When a neutral Ge-on-Sn antisite (site 2 of 2) in SnGeTe2 (space group Pm) (32-atom cell, from the pure elements) is calculated with HSE06 (remark: doubtful: it includes the strain energy of another functional's geometry), the formation enthalpy is 0.32 eV.
When a Cu_i⁰ center in tetragonal GaN (space group P42/mnm, no. 136) (Ga-rich limit, 32-atom supercell) is calculated with PBEsol, the formation enthalpy is 4.42 eV.
When a Ga_Au⁰ center (9-fold site) in orthorhombic Ga2Ag3Au8 (space group Cmmm, no. 65) (26-atom cell, chemical potentials of the pure elements) is calculated with r2SCAN, the formation enthalpy is 0.20 eV.
When a V_Sc⁰ center in cubic Cu6ScO8 (space group Fm-3m, no. 225) (60-atom cell, chemical potentials of the pure elements) is calculated with HSE06 (remark: doubtful: it includes the strain energy of another functional's geometry), the formation enthalpy is 12.15 eV.
When a V_Cd⁰ center (next to 4 S) in tetragonal ordered CdS0.4Se0.6 (space group I-4m2, no. 119) (30-atom cell, chemical potentials of the pure elements) is calculated with vdW-DF2 (remark: doubtful: it includes the strain energy of another functional's geometry), the formation enthalpy is 3.43 eV.
When a V_Nb⁰ center in hexagonal Sn6Nb6Sr (space group P6/mmm, no. 191) (26-atom cell, chemical potentials of the pure elements) is calculated with r2SCAN, the formation enthalpy is 2.27 eV.
When a neutral Pb-on-Te antisite (site 3 of 4) in Pb5SnS2Te4 (space group Pm) (24-atom cell, from the pure elements) is calculated with SevenNet-0 (machine-learned potential), the formation enthalpy is 1.36 eV.
When a V_Zr⁰ center in tetragonal Zr4HfC4 (space group I4/m, no. 87) (36-atom cell, chemical potentials of the pure elements) is calculated with PBEsol, the formation enthalpy is 7.31 eV.
When a V_Zr⁰ center in rhombohedral Zr3N (space group R-3c, no. 167) (N-rich limit, 32-atom supercell) is calculated with rev-vdW-DF2 (remark: doubtful: it includes the strain energy of another functional's geometry), the formation enthalpy is 2.29 eV.
We ran AM05 on a V_Ni⁰ center (site 1 of 3) in orthorhombic Ni2RhTa (space group Amm2, no. 38) (32-atom cell, chemical potentials of the pure elements) (remark: doubtful: it includes the strain energy of another functional's geometry) and found that its formation enthalpy is 2.53 eV.
When a neutral W vacancy (next to 4 Ta and 4 W) in TiTaW2 (space group F-43m) (32-atom cell, from the pure elements) is calculated with PBEsol, the formation enthalpy is 3.78 eV.
When an O_i⁰ center in triclinic Bi2Rh (Bi-rich limit, 24-atom supercell) is calculated with HSE06 (remark: doubtful: it includes the strain energy of another functional's geometry), the formation enthalpy is 0.07 eV.